Calculated properties

Crystal; Space group; Case; Theory; Result
Cs2Ag2TiS4; P42/mcm; -; r2SCAN+rVV10; magnetic moment 0.00 μ_B/atom
spinel CuCr2Te4 (111); -; -; DFT-r2SCAN; surface energy 0.63 J m-2
Cd1 Ga1 N1 O1; Pmn21; -; DFT-r2SCAN; average volume per atom 13.4 Å³/atom
stannite Cu2ZnGeS4; I-42m; -; DFT-HSE06; average volume per atom 18.9 Å³/atom
GaAl3O6; P-1; -; DFT-r2SCAN; "r2SCAN-BTE κ_l ∥ a at 300 K 21.73 W m-1 K-1; b-axis lattice thermal conductivity at 300 K from the Boltzmann transport equation with r2SCAN 25.22 W m-1 K-1; κ_L along c at 300 K (r2SCAN-BTE) 19.29 W m-1 K-1; Λ_50 at 300 K (phonon BTE, r2SCAN) 98.2 nm; direction-averaged phonon thermal conductivity of the isotopically pure crystal at 300 K from the Boltzmann transport equation with r2SCAN 22.33 W m-1 K-1; four-phonon scattering rate of heat-carrying phonons normalized to their total rate at 300 K (Boltzmann equation, r2SCAN functional) 2.7 %"
Cd1 Hg1 S1 Se1; I212121; -; DFT-r2SCAN; "modulus of rigidity (G) 15 GPa; E 41 GPa"
Co3 N1 Zn1; Pm-3m; -; DFT-r2SCAN; magnetic moment 0.71 μ_B/atom
Hf1 N1 Sc1; P-6m2; -; DFT-r2SCAN; "spectral width of the hyperbolic region 0.00 eV; chroma 8; L* 74; a* value 0.00; b* 8; lowest of the three principal plasma energies 2.13 eV"
In5 K1 S8; C2/m; -; DFT-HSE06; computed bandgap energy 2.39 eV
Na2 O25 Ti12; P1; -; DFT-HSE06; magnetic moment 0.00 μ_B/atom
high-temperature V3O5; C2/c; -; r2SCAN, from the optical spectrum; ħω_p (Drude) 1.32 eV
O6 Pb1 Sr1 Te1; P312; temperature: 300; Boltzmann equation in PET-MAD, on a structure that the potential relaxed and DFT didn't; "average κ_L at 300 K (MLIP, BTE) 5.49 W m-1 K-1; phonon thermal conductivity in the direction of highest conductivity at 300 K from Boltzmann transport calculations with an ML potential 6.41 W m-1 K-1; lowest directional lattice thermal conductivity at 300 K from the Boltzmann transport equation with a machine-learning interatomic potential 3.66 W m-1 K-1; ratio of largest to smallest principal lattice thermal conductivity at 300 K from the phonon Boltzmann equation with a machine-learnt potential 1.75; isotopically pure mean κ_L at 300 K (MLIP, BTE) 5.53 W m-1 K-1; MLIP-BTE average phonon linewidth normalized by frequency at 300 K 1.40 %"